Computed values

With ωB97M-V//ωB97X-D3(BJ), we obtain for the dipolar dissociation (DD) channel e⁻ + SiH3(SH) → H⁻ + [SiH2(SH)]⁺ + e⁻ (gas phase) (remark: not checked against measurements) a thermochemical threshold at 0 K of 10.27 eV. With PBE0-D3(BJ)//ωB97X-D3(BJ), we obtain for the gas-phase dissociative ionization e⁻ + SiMe3(dmp) → SiMe3 + dmp⁺ (rearranged) + 2 e⁻ (dmp: 3-dimethylaminopropyl) (remark: not checked against measurements) a thermochemical threshold at 0 K of 8.68 eV. Calculations on the gas-phase dissociative electron attachment e⁻ + TiOF2 → TiF2⁻ + O with ωB97M-V//ωB97X-D3(BJ) (remark: not checked against measurements; unsure, as CCSD(T) disagrees) yield a thermochemical threshold at 0 K of 5.43 eV. Calculations on the gas-phase dissociative electron attachment e⁻ + Ta(SiCl3)Cl4 → TaCl4⁻ + SiCl3 with ωB97M-V//ωB97X-D3(BJ) (remark: not checked against measurements; a ground state's spin is unsure) yield a thermochemical threshold at 0 K of 0.00 eV.